Simulation summary

We ran ωB97X-D3(BJ) on the product complex of the gas-phase abstraction NbCl5 + GeH3 → NbCl4 + GeH3Cl (doublet) and found that its entropy relative to the separated reactants at 298 K and 1 bar is -126.8 J/(mol K), its net charge of the first reactant fragment from Hirshfeld population analysis is -0.25 e and its N_α − N_β on the first reactant fragment is 0.99.
When an O atom (bonded to 1 Ga and 2 Zn; to 2 Ga and 2 Zn without the defect; 3.07 Å from the defect) at interstitial H (charge +1; as a hydroxyl; nearest metals Zn at 2.4 Å, Zn at 2.5 Å, Ga at 2.6 Å, Zn at 2.7 Å and Ga at 3.0 Å) in amorphous Ga-Zn-O with Ga:Zn = 2:1 is calculated with LAK on r²SCAN geometries (remark: such values missed their lab check; a learned potential made the glass; includes a lasting rearrangement of the glass), the oxygen-17 quadrupolar coupling C_Q is -3.42 MHz.
We ran BEEF-vdW on rescaled rev-vdW-DF2 geometries on an interstitial boron impurity just beneath the (100) face of tungsten (1.2 B atoms/nm², most stable site up to 2.15 Å deep) (remark: the same calculation in rev-vdW-DF2 missed its lab check on pure metals; a host atom moved far off its site) and found that its absorption energy of B relative to BH3(g) − 3/2 H2(g) (negative = exothermic) is -0.62 eV and its energy relative to adsorbed B is 1.69 eV.
We ran r²SCAN+rVV10//rev-vdW-DF2 on H transfer to the surface (Si3H8* → SiH3SiH2SiH2* + H*) on the Si-terminated CoSi2(111) slab with a preadsorbed Cl layer of 9.0 atoms nm⁻² (1.12 nm² cell) (remark: the same calculation in rev-vdW-DF2 missed its lab check on clean surfaces' barriers; the surface itself rearranges; the layer rearranges into a higher form than its reference, and a lower one may exist; may include a further rebuilding of the surface; a lower path may have been missed) and found that its barrier height from the adsorbed reactant to the transition state is 2.07 eV, its reverse E_a relative to isolated adsorbed products is 1.63 eV and its energy of the activated complex relative to the reactant in the gas phase is 1.71 eV.
When a Cl atom (bonded to Hf of the surface) of intact adsorbed SiH3Cl on hydroxylated m-HfO2(-111) with terminal and bridging OH coverages of 2.3 and 2.3 nm⁻² (coverage 0.76 per nm²) is calculated with r²SCAN ΔSCF on r²SCAN+rVV10 geometries (remark: its lab check passed, but had no case like this; partly dissociated, with a bond stretched by over 18%; at best metastable, as a reacted form is lower), the Cl 2p3/2 BE (vs. E_vac of the adsorbate-free surface, one-point calibration to experiment) is 203.39 eV.
We ran PBE0-D3(BJ) on r²SCAN+rVV10 geometries on one Kr atom in amorphous-phase Nb2O5 (at one cell's bottleneck, in a ring of 5 Nb and 5 O atoms, centred 1.97 Å from the nearest atom of the undisturbed glass, closest contact Kr to O 2.53 Å) (remark: not checked against measurements; a learned potential made the glass; bonds of the glass change; one of the path's saddles is unconfirmed, so the barrier may be too low) and found that its overall permeation barrier along the optimal minimum-energy path (MEP) through the glass, referenced to the isolated gas species is 3.90 eV and its overall diffusion barrier along the optimal minimum-energy path (MEP) through the glass, referenced to the lowest-energy site is 3.59 eV.
When a Ga atom (bonded to 4 O; 3.93 Å from the defect) at an O vacancy holding one H (charge -1; as H on metal; the missing O was bonded to 3 In and 1 Zn; nearest metals In at 1.9 Å, Zn at 2.2 Å, In at 2.3 Å, In at 2.5 Å and Ga at 3.2 Å) in amorphous indium gallium zinc oxide with an atomic ratio of In:Ga:Zn = 4:1:1 is calculated with LAK on r²SCAN geometries (remark: such values missed their lab check; a learned potential made the glass; it may ionize in a larger cell; metals trap two of the electrons, and in HSE06 such forms are almost never as stable as charge +1), the ⁷¹Ga C_Q is 22.0 MHz.
When a substrate-free HfO2 film 6 cation layers thick, cut parallel to the (-111) plane of the monoclinic P21/c crystal (with 2 H2O taken up on each face, doped with 2 Y for Hf and 1 O vacancy per 44 Å² cell, dopants in the outermost cation layer) is calculated with r²SCAN+rVV10 (remark: not checked against measurements; includes a lasting rearrangement of the host), the E_sol (from bixbyite Y2O3, releasing m-HfO2) is -0.174 eV per Y.
We ran DFT-r2SCAN on an O atom (bonded to 2 In, 1 Ga and 1 Zn; to 1 In, 1 Ga and 1 Zn without the defect; 3.89 Å from the defect) at interstitial H (charge -1; as H on metal; nearest metals Ga at 1.6 Å, Zn at 1.9 Å, Zn at 3.1 Å, In at 3.2 Å and In at 3.3 Å) in amorphous indium gallium zinc oxide with an atomic ratio of In:Ga:Zn = 2:1:3 (remark: not checked against measurements; a learned potential made the glass; usually not the lowest form at this charge; includes a lasting rearrangement of the glass; without the cell's charged background, about 0.2 eV higher per unit of positive charge; with the core hole its sign may differ) and found that its O 1s binding energy shift in the initial-state approximation, relative to the O mean in the pristine film is 0.21 eV and its initial-state O 1s core-level shift (CLS) from the same atom's binding energy in the pristine structure is 0.20 eV.
When the reaction Al(CH3)3(g) → Al(CH3)2* + CH3* (dissociative adsorption; Al(CH3)2 goes to the In rest atom and CH3 to the In adatom) at an adatom and the nearest rest atom (bare In and bare In) on In-adatom-stabilized clean InN(0001)-(2×2) surface (1.30 nm² cell) is calculated with r²SCAN+rVV10 (remark: this method missed its lab check on barriers), the ΔE‡ (from the adsorbed state) is 0.28 eV, the TS energy vs. separated reactants is -1.01 eV, the reverse barrier height with respect to an intermediate is 0.12 eV and the overall energy barrier (largest rise from any state to a later one) is 0.28 eV.
When the band of the Hf-O stretch of O bonded to Hf and In (mixed with the In-O stretch of O bonded to Hf and In; one mode per cell) at the reacting site after the step O-H* + O-HfCl3* → (O)2HfCl2* + HCl (earlier: HfCl4 binds at O-H and loses Cl as HCl) on a-InGaZnO4 terminated by OH at an areal density of 6.9 nm⁻² (1.2 nm² cell) is calculated with DFT-PBEsol (remark: not checked against measurements; one small patch, and a learned potential made the glass; the product may have lower forms; rough, from few k-points), the in-plane IR intensity per cell (x + y) is 250 km/mol.
When Si3H8* → SiH3SiHSiH3* + H* on the Ni-terminated (100) surface of δ-Ni2Si (b < a < c setting) with 2.9 CH2CHCH2/nm² preadsorbed (1.05 nm² cell) is calculated with rev-vdW-DF2 (remark: this method missed its lab check on clean surfaces' barriers; the layer rearranges into a higher form than its reference, and a lower one may exist; an adsorbate has partly split; it may split as it lands), the barrier height from the adsorbed reactant to the transition state is 0.23 eV.
We ran r²SCAN on r²SCAN+rVV10 geometries on an unsupported 6-cation-layer ZrO2 (101) slab cleaved from the tetragonal P42/nmc phase (indexed on a 3.6 × 3.6 × 5.2 Å cell, bare, doped with 1 Ta for Zr and 1 N for O per 45 Å² cell, dopants in the second cation layer) (remark: the same calculation in r2SCAN+rVV10 missed its lab check) and found that its ΔE_seg from the slab center, negative if favorable is -0.208 eV per Ta.
When a Zn atom (bonded to 5 O; 2.67 Å from the defect) at an O vacancy holding one H (charge -1; as H on metal; the missing O was bonded to 2 In and 1 Ga; nearest metals In at 2.0 Å, In at 2.1 Å, Ga at 2.1 Å, Zn at 2.7 Å and Zn at 3.2 Å) in amorphous indium gallium zinc oxide with an atomic ratio of In:Ga:Zn = 2:1:1 is calculated with HSE06 on r²SCAN geometries (remark: such values missed their lab check; a learned potential made the glass; it may ionize in a larger cell; metals trap two of the electrons, and in HSE06 such forms are almost never as stable as charge +1), the C_Q(⁶⁷Zn) is -3.6 MHz.
We ran DFT-PBEsol on the band of the rock of CH3 bonded to C (mixed with the C-C stretch of CH3 bonded to C; the 3rd highest in wavenumber of 8 such; 2 modes per cell) at the reacting site after the step SiH3(NiPr2) → SiH3* + NiPr2* on Mo(110) with no preadsorbed species (1.1 nm² cell) (remark: such values missed their lab check in r2SCAN+rVV10; the product may have lower forms) and found that its intensity-weighted centroid of the harmonic frequencies is 908 cm⁻¹.
We ran r²SCAN with HSE06 band edges on Sb on As's site in Ga7AlAs8 in F-43m (an ordered alloy, on the 16e site with 4 Ga neighbours at a mean 2.46 Å, with the pure elements as reservoirs) (remark: not checked against measurements) and found that its formation energy for E_F in the middle of the band gap is 0.67 eV and its ground-state defect charge for E_F − E_V = E_g/2 is 0.00 e.
We ran HSE06 on r²SCAN geometries on an In atom (bonded to 6 O at 2.05 to 2.34 Å) in amorphous In-Ga oxide (In:Ga = 3:1) (defect-free, quenched sample 6) (remark: such values missed their lab check, which had only other elements; a learned potential made the glass) and found that its C_Q(¹¹⁵In) is -267 MHz.
We ran PBEsol on HSE06 geometries on an O vacancy with added S (charge 0; 0.7 Å into the amorphous InGaZnO4 from the interface; nearest its centre are S at 0.0 Å, Si at 2.1 Å and Ga at 2.3 Å) in a stack of amorphous SiO2 on amorphous InGaZnO4 (remark: atoms' shifts narrowly missed their lab check; one small model of the interface) and found that its initial-state O 1s BE shift due to the defect for the atom with the higher of 2 distinct values 3.1 Å from its center is 0.07 eV, its mean initial-state O 1s core-electron binding energy shift (ΔCEBE) induced by the defect on 2 atoms lying 3.2 Å from its centre is 0.01 eV, its defect-induced Zn 2p BE shift in the initial-state approximation (one atom, 3.2 Å from the defect center) is 0.08 eV, its defect-induced O 1s BE shift in the initial-state approximation (one atom, 3.5 Å from the defect center) is -0.21 eV, its defect-induced Si 2p BE shift in the initial-state approximation (one atom, 3.5 Å from the defect center) is 0.06 eV and its defect-induced Ga 2p BE shift in the initial-state approximation (one atom, 3.6 Å from the defect center) is 0.02 eV.
When a F–Si defect pair (F_i–Si_C) in 4H-SiC (4H polytype, charge 0, spin 1/2, on the hexagonal site of C, about Cs symmetry, nucleus: Si with 3 C at 1.87 to 1.88 Å and 1 Si at 2.18 Å, 2.18 Å from the atom with the most spin, mean of 2 alike) is calculated with DD-PBE0 on HSE06 geometries (remark: this charge is never the stable one; the isotropic part lacks core polarization), the Fermi-contact hyperfine coupling a for silicon-29 is -4.08 MHz and the silicon-29 dipolar hyperfine coupling constant (A∥ − A_iso)/2 is -2.92 MHz.
When an ordered monolayer of the phosphonic acid C6H7O3P (R-PO(OH)2 → RPO3H* + H*, R = phenyl, H* on a surface anion) on bare monoclinic ZrO2(001) is calculated with r²SCAN+rVV10 on rev-vdW-DF2 geometries (remark: this kind of calculation missed its lab check; at one density or more, includes a rearrangement of the surface; at one density or more, protons moved, so the layer isn't quite the equation's product), the packing density with the lower energy per molecule (2.48 vs. 3.73) is 2.48 molecules/nm².
When Si-terminated PtSi(011) with one Pt atom 1.0 Å below the surface replaced by Pd (axes b < a < c) is calculated with BEEF-vdW on rescaled rev-vdW-DF2 geometries (remark: the same calculation in rev-vdW-DF2 missed its lab check on pure metals), the substitution energy of Pd for Pt relative to bulk Pd and bulk Pt is 0.30 eV and the seg. energy (ref. like site at depth 4.0 Å, negative favors this site) is 0.08 eV.
We ran DFT-HSE06 on an O vacancy near the interface of HfO2/SiO2 on Si(110) (0.1 Å into the amorphous HfO2 from interface 2, the first interface of SiO2 with HfO2, at a site bonded to 2 Hf + 1 Si) (remark: one site in one model; this method missed its lab check) and found that its thermodynamic transition level ε(+1/0) relative to the Si valence band maximum is 0.78 eV, its trap depth below the Si conduction band, +1/0 transition is 0.35 eV, its defect level (+1/0) above E_V of a-SiO2 is 4.49 eV, its E_C − E_t (+1/0, a-SiO2) is 2.98 eV, its defect level (+1/0) above E_V of a-HfO2 is 3.62 eV and its E_C − E_t (+1/0, a-HfO2) is 1.93 eV.
We ran DFT-HSE06 on a Mg–C defect pair (MgAl–CAl) in α-Al2O3 (charge -1, spin 1/2, about C1 symmetry) and found that its total spin population on the Al atoms is 0.04 electrons, its total spin population on the C atoms is 0.71 electrons, its total spin population on the Mg atoms is 0.00 electrons and its total spin population on the O atoms is 0.24 electrons.
When an adlayer of cod on Rh(100) (1.16 nm² cell, cod: 1,5-cyclooctadiene) is calculated with rev-vdW-DF2 (remark: a forced packing, past saturation), the work function at a coverage of 4.3 per nm² is 3.92 eV and the average net Bader charge on each adsorbate at 4.3 nm^-2 is -0.18 e.
When perovskite-type BaZrO3 with 1 W on the Zr sublattice and 1 vacancy on the Ba sublattice per 8 formula units (lowest arrangement found, stress-free, space group R3m, pseudocubic axes a ≤ b ≤ c) is calculated with PBEsol on r²SCAN+rVV10 geometries (remark: not checked against measurements), the average Born effective charge of W along the a axis is 8.09 e, the bb component of the Born effective charge tensor averaged over W sites is 8.09 e, the mean tungsten Born dynamical charge along c is 8.09 e, the average Born effective charge of O along the a axis is -2.94 e, the bb component of the Born effective charge tensor averaged over O sites is -2.94 e and the mean oxygen Born dynamical charge along c is -2.94 e.
We ran RPBE on r²SCAN+rVV10 geometries on (0001)-oriented wurtzite Al0.67Sc0.33N between shorted (111)-oriented platinum electrodes (8 cation planes thick, ordered alloy with zigzag chains of the rarer cation, fcc Pt strained to fit the film, abrupt single-domain model, with Mo in place of the metal of the electrode's first plane at its top interface) (remark: not checked against measurements; an electrode reconstructed; such voltages were far off in lab checks, mostly with the wrong sign) and found that its built-in potential difference at zero D field (electron SBH, top minus bottom) is -0.79 V.
When a Mo-on-In substitution (MoIn) in cubic In2O3 (charge +2, spin 1/2, on the In site with 6 O at a mean 2.19 Å, about C2 symmetry, nucleus: In with 6 O at 2.10 to 2.30 Å, 3.87 Å from the atom with the most spin, mean of 2 alike) is calculated with r²SCAN on HSE06 geometries, the indium-115 quadrupole coupling constant eQV_zz/h is -156 MHz and the atomic spin population (Voronoi partitioning) is 0.002 electrons.
When ZrS2 in No. 164 (1T polytype, in shear on (0001) along [1-100], other stresses relaxed) is calculated with optB88-vdW (remark: the same calculation in r2SCAN+rVV10 missed its lab check; the indices depend on the axes' setting, which may be turned 180° about c from the usual one), the theoretical shear strength at the first true-stress peak is 0.45 GPa.
When the reaction RuCl4* → RuCl3* + Cl* on Al-terminated RuAl(100) precovered with 4.7 C2H5 per nm² (1.07 nm² cell) is calculated with harmonic transition-state theory on r²SCAN+rVV10//rev-vdW-DF2 (remark: the same calculation in rev-vdW-DF2 missed its lab check on clean surfaces' barriers; the layer rearranges into a higher form than its reference, and a lower one may exist; the barrier may be too high, as the path starts above the reactants' lowest state; may be too fast, as any rise to the separated fragments isn't counted; may be bound too weakly, as this method favours another spin), the log10(k_1/s⁻¹), forward step, T = 200 °C is 5.6, the log10(k_1/s⁻¹), forward step, T = 300 °C is 7.0 and the log10(k_1/s⁻¹), forward step, T = 400 °C is 8.0.
When the aqueous cleavage of the Si-O bond of SiF3-OSi(OH)3 (a cluster model of SiO2) by acid hydrolysis with H3O⁺ (2 further explicit waters, etchant at 1 mol/L, associative path) is calculated with r²SCAN-D4/SMD//B3LYP-D4 (remark: this method missed its lab check; the change with temperature is unreliable; probably too high, as the hydronium must stay beside the bond), the common logarithm of the transition-state theory (TST) rate per bond per second in 1 molar etchant at 80 °C is 0.9 and the common logarithm of the transition-state theory (TST) rate per bond per second in 1 molar etchant at 160 °C is 1.2.
When an O atom (bonded to 2 Hf at 2.01 to 2.18 Å and 1 Ta at 2.03 Å; 2.2 Å from the defect's centre; 2.1 Å into the amorphous HfO2 from the electrode's outer plane) at interstitial H (1.8 Å into the amorphous HfO2 from the electrode's outer plane) in a stack of amorphous HfO2 between TaN(001) electrodes with 4.8 more O per nm² is calculated with LAK ΔSCF on r²SCAN geometries (remark: atoms' shifts narrowly missed their lab check; one small model of the interface; the stack has a lower, rebuilt form; the oxide's binding energies are probably too high), the Fermi-level-referenced O 1s binding energy (calibrated with one measured line) is 530.28 eV.
We ran DFT-HSE06 on an O atom (bonded to 1 O at 1.44 Å, 1 In at 2.13 Å and 1 Hf at 2.34 Å; bonded to the added In; 1.3 Å into the amorphous HfO2 from the interface) at In on Hf's site (charge +1; 0.6 Å into the amorphous HfO2 from the interface) in a stack of a-HfO2/a-InGaZn4O7 stack (remark: one small model of the interface; includes a wider rearrangement of the stack) and found that its ground-state O partial charge from intrinsic atomic orbitals is -0.48 e.